Formula & Space group & System & Functional & Density of states N(E) averaged over approximately EF ± 0.2 eV [states/eV per atom] & Energy relative to the unstrained structure [meV per atom] & avg. in-plane stress (+ = tension) [GPa] \\
\hline
tetragonal WCo3Si5 & I-4m2 & +1.6% biaxial strain in the (001) plane, other dimensions held & hybrid DFT (HSE06) & 0.197 & 9.943 & 7.259 \\